ZrTaSe4 (space group C2/m) / rMGGAC / density of states within about 0.2 eV of the Fermi level 0.368 states/eV per atom
tetragonal Ca4V3O10 (space group I4/mmm) / r2SCAN / formation energy -3.1 eV per atom
hexagonal Zr6PdSe2 (space group P-62m) / vdW-DF3-opt2 / density of states within about 0.2 eV of the Fermi level 0.596 states/eV per atom
triclinic ordered PdTe0.5Se0.5S (space group P1), -0.5% biaxial strain parallel to (001) / HSE06 / theoretical band gap 1.3 eV
monoclinic Sn4Se3SC4N4F4 (space group Pm), +0.75% biaxial strain parallel to (001) / r2SCAN+rVV10 / energy relative to the unstrained cell 0.182 meV/atom / mean in-plane stress, positive in tension 0.256 GPa
orthorhombic SnZrO3 (space group Amm2), +0.5% biaxial strain parallel to (010) / HSE06 / theoretical smallest direct gap 3.437 eV / hole mass (harmonic mean over directions) 0.559 m_e / energy relative to the unstrained cell 0.297 meV/atom / mean in-plane stress, positive in tension 0.927 GPa
tetragonal NiCu3Al (space group I4mm), at 2.5 GPa / SG4 / volume 12 Å³ per atom
tetragonal BaYSe2F (space group P4/mmm) / mBEEF / hole mass (harmonic mean over directions) 0.519 m_e